DFT results

r2SCAN, against HSE06's band edges gives Na on Cd's site in Cd4OS3 (Pmn21) a defect's donor level, below the conduction-band bottom of 1.08 eV, a defect's deepest level, from the nearer band edge of 0.69 eV and a dopant acceptor level above the valence-band top of 0.69 eV.

r2SCAN, against HSE06's band edges gives a Cr dopant on an Al site (Cr(Al)) in Rh2O3(II)-type Al2O3 a defect's donor level, below the conduction-band bottom of 5.61 eV, a defect's acceptor level, above the valence-band top of 5.96 eV and a defect's deepest level, from the nearer band edge of 1.88 eV.

a hydrogen-like model (on r2SCAN+rVV10's band mass) predicts that interstitial Ga in TiGeTe6 (C2/m) (remark: a hydrogen-like estimate) has a defect's donor level, below the conduction-band bottom of 0.00 eV and a defect's deepest level, from the nearer band edge of 0.00 eV.

r2SCAN, against HSE06's band edges predicts that a Mo dopant on a Si site (Mo(Si)) in tetragonal SiS2 (I-42d) has a defect's donor level, below the conduction-band bottom of 2.63 eV, a defect's acceptor level, above the valence-band top of 2.97 eV and a defect's deepest level, from the nearer band edge of 1.57 eV.

r2SCAN, against HSE06's band edges predicts that Fe on Al's site in Na3Ca3AlP4 (P63mc) has a defect's donor level, below the conduction-band bottom of 1.65 eV, a defect's acceptor level, above the valence-band top of 1.60 eV and a defect's deepest level, from the nearer band edge of 0.31 eV.

r2SCAN, against HSE06's band edges gives a N dopant on an O site (N(O)) in orthorhombic Cd3BeO4 (Pmn21) a defect's donor level, below the conduction-band bottom of 0.98 eV and a defect's deepest level, from the nearer band edge of 0.85 eV.

r2SCAN, against HSE06's band edges predicts that an interstitial Ni atom (Ni(i)) in tetragonal Cu2ZnGeTe4 (I-4) has a defect's donor level, below the conduction-band bottom of 0.25 eV and a defect's deepest level, from the nearer band edge of 0.25 eV.

r2SCAN, against HSE06's band edges gives a Mn dopant on an Al site (Mn(Al)) in monoclinic Ga3AlN4 (Cm) a defect's donor level, below the conduction-band bottom of 2.26 eV, a defect's acceptor level, above the valence-band top of 2.13 eV and a defect's deepest level, from the nearer band edge of 1.60 eV.

r2SCAN, against HSE06's band edges gives a Pb dopant on an Y site (Pb(Y)) in cubic YSc3O6 (Ia-3) a defect's donor level, below the conduction-band bottom of 2.57 eV, a defect's acceptor level, above the valence-band top of 2.84 eV and a defect's deepest level, from the nearer band edge of 2.57 eV.

r2SCAN, against HSE06's band edges predicts that Cr on B's site in B (Pnnm) has a defect's donor level, below the conduction-band bottom of 1.14 eV and a defect's deepest level, from the nearer band edge of 1.07 eV.

r2SCAN, against HSE06's band edges predicts that a Na dopant on a Hg site (Na(Hg)) in tetragonal AgHg2AlS4 (I-42m) has a defect's donor level, below the conduction-band bottom of 1.40 eV, a defect's deepest level, from the nearer band edge of 0.17 eV and a dopant acceptor level above the valence-band top of 0.17 eV.

r2SCAN, against HSE06's band edges predicts that a Bi dopant on a Hf site (Bi(Hf)) in tetragonal Sr2HfO4 (P42/ncm) has a defect's donor level, below the conduction-band bottom of 2.58 eV, a defect's acceptor level, above the valence-band top of 2.85 eV and a defect's deepest level, from the nearer band edge of 2.58 eV.

r2SCAN, against HSE06's band edges predicts that a Ni dopant on a Zn site (Ni(Zn)) in orthorhombic ZnSn2O5 (Cmcm) has a defect's donor level, below the conduction-band bottom of 1.50 eV and a defect's deepest level, from the nearer band edge of 1.24 eV.

r2SCAN, against HSE06's band edges predicts that an As dopant on a vanadium site (As(V)) in orthorhombic Bi24V2O41 (P222) has a defect's donor level, below the conduction-band bottom of 2.25 eV.

r2SCAN, against HSE06's band edges gives Nb on Si's site in delta′-SrSiO3 (P21/c) a defect's donor level, below the conduction-band bottom of 2.47 eV, a defect's acceptor level, above the valence-band top of 5.03 eV and a defect's deepest level, from the nearer band edge of 2.47 eV.

r2SCAN, against HSE06's band edges predicts that a Fe dopant on a Si site (Fe(Si)) in tetragonal Zn2GeSiP4 (I-4) has a defect's donor level, below the conduction-band bottom of 1.61 eV, a defect's acceptor level, above the valence-band top of 0.72 eV and a defect's deepest level, from the nearer band edge of 0.72 eV.

a hydrogen-like model (on r2SCAN's band mass) predicts that Zr on Ga's site in wurtzite GaN (P63mc) (remark: a hydrogen-like estimate) has a defect's donor level, below the conduction-band bottom of 0.03 eV and a defect's deepest level, from the nearer band edge of 0.03 eV.

r2SCAN, against HSE06's band edges predicts that a Rh dopant on a Ge site (Rh(Ge)) in zincblende GeSi has a defect's donor level, below the conduction-band bottom of 0.83 eV, a defect's acceptor level, above the valence-band top of 0.55 eV and a defect's deepest level, from the nearer band edge of 0.55 eV.

r2SCAN, against HSE06's band edges predicts that an interstitial N atom (N(i)) in tetragonal AgCu2SbSe4 (I-42m) has a defect's donor level, below the conduction-band bottom of 0.19 eV and a defect's deepest level, from the nearer band edge of 0.09 eV.

r2SCAN, against HSE06's band edges gives an interstitial Mg atom (Mg(i)) in tetragonal Hf3GeO8 (I-42m) a defect's donor level, below the conduction-band bottom of 1.57 eV and a defect's deepest level, from the nearer band edge of 1.57 eV.

r2SCAN, against HSE06's band edges predicts that an interstitial Cu atom (Cu(i)) in triclinic Hf3ZrO8 (P-1) has a defect's donor level, below the conduction-band bottom of 0.92 eV, a defect's deepest level, from the nearer band edge of 2.30 eV and a defect's acceptor level, above the valence-band top of 4.59 eV.

r2SCAN, against HSE06's band edges predicts that Co on Cu's site in stannite Cu2ZnGeS4 (I-42m) has a defect's donor level, below the conduction-band bottom of 0.71 eV and a defect's deepest level, from the nearer band edge of 0.71 eV.

r2SCAN+rVV10, against HSE06's band edges gives V on Sb's site in Sb8Se9S3 (P-1) a defect's donor level, below the conduction-band bottom of 0.86 eV, a defect's acceptor level, above the valence-band top of 0.89 eV, a defect's deepest level, from the nearer band edge of 0.63 eV, a peak of the defect's emission of 0.41 eV and a defect's classical barrier to capture of 0.09 eV.

r2SCAN+rVV10, against HSE06's band edges gives an interstitial Ag atom (Ag(i)) in monoclinic Cs2In2Sb3 (P21/c) a defect's donor level, below the conduction-band bottom of 0.49 eV, a defect's acceptor level, above the valence-band top of 0.98 eV and a defect's deepest level, from the nearer band edge of 0.49 eV.